First-principles data

HO–Si(NH)–S–Si–OH dimers / GGA-PBE / strain and crowding energy: 0.89 eV per dimer / ionisation energy: 4.69 eV
H$_{3}$CO–Si(O)(O)–Si–NH$_{2}$ surface dimer under +1.5% strain / GGA-PBE / strain and crowding energy: 0.65 eV per dimer / ionisation energy: 3.77 eV
HCC-Si-CH$_{2}$-Si-OH dimer configuration (strain ε = −1%) / GGA-PBE / strain and crowding energy: 0.51 eV per dimer / ionisation energy: 3.50 eV
surface of H$_{3}$C–Si–CH$_{2}$–Si–H dimers at an applied strain of +2% / GGA-PBE / strain and crowding energy: 0.39 eV per dimer / ionisation energy: 3.76 eV
H–Si(O)–O–Si–CN dimer under +1% strain / GGA-PBE / strain and crowding energy: 0.89 eV per dimer / ionisation energy: 6.64 eV
NC–Si(NH)–O–Si–Br surface dimer under +1% strain / GGA-PBE / strain and crowding energy: 1.06 eV per dimer / ionisation energy: 6.69 eV
Si–O–Si dimer capped by HS– on the left and –CN on the right under +0.5% applied strain / GGA-PBE / strain and crowding energy: 0.46 eV per dimer / ionisation energy: 6.83 eV
Si–O–Si dimer capped by H$_{2}$N– on the left and –NH$_{2}$ on the right under +2% applied strain / GGA-PBE / strain and crowding energy: -0.20 eV per dimer / ionisation energy: 3.61 eV
Cl–Si(O)–NH–Si–CH$_{3}$ dimers under +1% strain / GGA-PBE / strain and crowding energy: 0.87 eV per dimer
O-bridged Si dimer terminated by F (left) and OH (right) at a strain of −1% / GGA-PBE / strain and crowding energy: -0.25 eV per dimer / ionisation energy: 5.92 eV
H-Si(NH)-O-Si-H dimer at ε = −1% / GGA-PBE / strain and crowding energy: 1.11 eV per dimer
mixed HSi–SiCl dimer structure (ε = +1%) / GGA-PBE / strain and crowding energy: 0.04 eV per dimer / ionisation energy: 5.26 eV
H$_{3}$C–Si(O)–S–Si–OH surface dimer at +1.5% strain / GGA-PBE / strain and crowding energy: 0.95 eV per dimer / ionisation energy: 4.22 eV
H3CO–Si(O)(O)–O–Si–OH dimers / GGA-PBE / strain and crowding energy: -0.05 eV per dimer / ionisation energy: 4.23 eV
H$_{2}$N–Si–CH$_{2}$–Si–H surface dimer / GGA-PBE / strain and crowding energy: 0.24 eV per dimer / ionisation energy: 3.96 eV
O-bridged Si dimer terminated by H (left) and CH$_{3}$ (right) at a strain of +1% / GGA-PBE / strain and crowding energy: 0.20 eV per dimer / ionisation energy: 4.37 eV
H$_{3}$C–Si(O)–Si–NH$_{2}$ surface dimer under +0.72% strain / GGA-PBE / strain and crowding energy: 1.06 eV per dimer / ionisation energy: 3.98 eV
H–Si–NH–Si–Cl surface dimer / GGA-PBE / strain and crowding energy: 0.14 eV per dimer / ionisation energy: 4.63 eV
S-bridged dimer HS–Si–S–Si(O)–OCH$_{3}$ (strain ε = +1%) / GGA-PBE / strain and crowding energy: 1.21 eV per dimer / ionisation energy: 4.14 eV
H–Si(O)–O–Si–SH dimer under +1% strain / GGA-PBE / strain and crowding energy: 0.69 eV per dimer / ionisation energy: 4.91 eV
HO–Si–CH2–Si(O)–NH2 dimers at −1% strain / GGA-PBE / strain and crowding energy: 0.86 eV per dimer
H2N–Si(O)–Si–H dimers at −0.5% strain / GGA-PBE / strain and crowding energy: 0.83 eV per dimer / ionisation energy: 3.98 eV
HO–Si–NH–Si(NH)–OCH$_{3}$ dimer configuration (strain = −1%) / GGA-PBE / strain and crowding energy: 0.74 eV per dimer / ionisation energy: 3.47 eV
H$_{3}$C–Si–O–Si(NH)–F surface dimer / GGA-PBE / strain and crowding energy: 0.82 eV per dimer / ionisation energy: 4.81 eV
H$_{3}$CO–Si(O)(O)–CH$_{2}$–Si–F dimer under −1% strain / GGA-PBE / strain and crowding energy: 0.70 eV per dimer / ionisation energy: 3.95 eV
surface with H-Si-O-Si(CH$_{2}$)(O)-F dimer units / GGA-PBE / strain and crowding energy: 1.38 eV per dimer / ionisation energy: 5.41 eV
surface of HO–Si–Si–NH$_{2}$ dimers strained by −1% / GGA-PBE / strain and crowding energy: 0.05 eV per dimer
F–Si(O)–Si–SH dimers / GGA-PBE / strain and crowding energy: 0.87 eV per dimer / ionisation energy: 5.58 eV
F–Si(O)–S–Si–OH dimers at +1.5% strain / GGA-PBE / strain and crowding energy: 0.65 eV per dimer / ionisation energy: 5.61 eV
H3CO–Si(NH)(O)–CH2–Si–H dimers at −1% strain / GGA-PBE / strain and crowding energy: 1.42 eV per dimer / ionisation energy: 3.08 eV
F–Si(O)(O)–O–Si–Br dimer (ε = +1%) / GGA-PBE / strain and crowding energy: 0.43 eV per dimer
surface made up of NC–Si–S–Si–H dimer units / GGA-PBE / strain and crowding energy: 0.41 eV per dimer / ionisation energy: 6.98 eV